DFT results

compound  space group  system  method  electron effective mass m* [mₑ]
Ge$_{3}$SiO$_{8}$  C2  (010)-plane biaxial strain: -1.6%  r2SCAN  0.50
Sc2In2GaN5  R3m  -0.75% biaxial strain in the (0001) plane  LDA  0.47